DFT results

transition-state theory on HSE06-D3(BJ)//r²SCAN+rVV10 run on model SiOCH: methylated a-SiO2, 2.8 Si-CH3 nm⁻², 1.4 OH nm⁻², TaCl5 adsorbed, 1.45 nm² supercell (remark: not checked against measurements; one patch of a glass that a learned potential made; the slab may have a lower form) finished: molecular desorption activation energy from the local Arrhenius slope at 250 °C = 0.97 eV, log10 of the rate coefficient for molecular desorption in s⁻¹ at 150 °C = 6.0, log10 of the rate coefficient for molecular desorption in s⁻¹ at 250 °C = 8.2, log10 of the rate coefficient for molecular desorption in s⁻¹ at 350 °C = 9.7, log10 of the rate coefficient for molecular desorption in s⁻¹ at 450 °C = 10.8
transition-state theory on r²SCAN+rVV10 run on clean (0001) facet of Ru, tetrakis(tert-butoxo)hafnium adsorbed on a full inhibitor layer of trimethoxy(propyl)silane (bound by Si(nPr)(OMe)3 → SiC6H15O3* + ½ H2; 1.9 per nm²), less one molecule per cell,, 1.57 nm² supercell (remark: not checked against measurements; with estimated vibrations) finished: molecular desorption activation energy from the local Arrhenius slope at 250 °C = 1.15 eV, lg(A/s⁻¹) for desorption of the undissociated molecule, T = 250 °C = 20.8, log10 of the rate coefficient for molecular desorption in s⁻¹ at 150 °C = 7.1, log10 of the rate coefficient for molecular desorption in s⁻¹ at 250 °C = 9.8, log10 of the rate coefficient for molecular desorption in s⁻¹ at 350 °C = 11.5
transition-state theory on optB88-vdW//r²SCAN+rVV10 run on bare TiN(100), bis(cyclopentadienyl)ruthenium adsorbed, 1.16 nm² cell (remark: not checked against measurements) finished: molecular desorption activation energy from the local Arrhenius slope at 250 °C = 0.64 eV, log10 of the rate coefficient for molecular desorption in s⁻¹ at 150 °C = 8.2, log10 of the rate coefficient for molecular desorption in s⁻¹ at 250 °C = 9.7, log10 of the rate coefficient for molecular desorption in s⁻¹ at 350 °C = 10.7, log10 of the rate coefficient for molecular desorption in s⁻¹ at 450 °C = 11.4
transition-state theory on ωB97M-V//r²SCAN+rVV10 run on amorphous Al2O3 with 7.2 OH/nm², 1,3-diisopropylimidazol-2-ylidene adsorbed, 2.22 nm² supercell (remark: not checked against measurements; one patch of a glass that a learned potential made; the slab has a lower form) finished: molecular desorption activation energy from the local Arrhenius slope at 250 °C = 2.00 eV, log10 of the rate coefficient for molecular desorption in s⁻¹ at 150 °C = -4.8, log10 of the rate coefficient for molecular desorption in s⁻¹ at 250 °C = -0.3, log10 of the rate coefficient for molecular desorption in s⁻¹ at 350 °C = 2.8, log10 of the rate coefficient for molecular desorption in s⁻¹ at 450 °C = 5.0
transition-state theory on HSE06-D3(BJ)//r²SCAN+rVV10 run on amorphous Si3N4 with 4.3 NH2 and 4.3 NH per nm², tetrakis(dimethylamido)hafnium adsorbed on a full inhibitor layer of trichloro(propyl)silane (bound by Si(nPr)Cl3 + H* → SiC3H7Cl2* + HCl; 2.6 per nm²), 1.16 nm² cell (remark: not checked against measurements; one patch of a glass that a learned potential made; the slab has a lower form; with estimated vibrations) finished: molecular desorption activation energy from the local Arrhenius slope at 250 °C = 0.71 eV, log10 of the rate coefficient for molecular desorption in s⁻¹ at 150 °C = 10.6, log10 of the rate coefficient for molecular desorption in s⁻¹ at 250 °C = 12.2
transition-state theory on optB88-vdW//r²SCAN+rVV10 run on amorphous TiO2 with 4.1 OH/nm², bis(cyclopentadienyl)dihydridomolybdenum adsorbed, 1.46 nm² supercell (remark: not checked against measurements; one patch of a glass that a learned potential made) finished: molecular desorption activation energy from the local Arrhenius slope at 250 °C = 1.39 eV, log10 of the rate coefficient for molecular desorption in s⁻¹ at 150 °C = 0.7, log10 of the rate coefficient for molecular desorption in s⁻¹ at 250 °C = 3.9, log10 of the rate coefficient for molecular desorption in s⁻¹ at 350 °C = 6.0, log10 of the rate coefficient for molecular desorption in s⁻¹ at 450 °C = 7.5
transition-state theory on HSE06-D3(BJ)//r²SCAN+rVV10 run on amorphous HfO2 with 6.7 OH/nm², tetrakis(tert-butoxo)hafnium adsorbed on a full inhibitor layer of acetic acid (bound by AcOH + OH* → C2H3O2* + H2O; 6.7 per nm²), less one molecule per cell,, 1.19 nm² supercell (remark: not checked against measurements; crowded by its periodic images; one patch of a glass that a learned potential made; with estimated vibrations) finished: molecular desorption activation energy from the local Arrhenius slope at 250 °C = 1.06 eV, log10 of the rate coefficient for molecular desorption in s⁻¹ at 150 °C = 9.6, log10 of the rate coefficient for molecular desorption in s⁻¹ at 250 °C = 12.1
transition-state theory on optB88-vdW//r²SCAN+rVV10 run on buckled-dimer p(2×2) phase of the clean (100) face of silicon, SiH3Cl adsorbed, 1.18 nm² supercell (remark: not checked against measurements) finished: molecular desorption activation energy from the local Arrhenius slope at 250 °C = 0.44 eV, log10 of the rate coefficient for molecular desorption in s⁻¹ at 150 °C = 10.1, log10 of the rate coefficient for molecular desorption in s⁻¹ at 250 °C = 11.1, log10 of the rate coefficient for molecular desorption in s⁻¹ at 350 °C = 11.7, log10 of the rate coefficient for molecular desorption in s⁻¹ at 450 °C = 12.2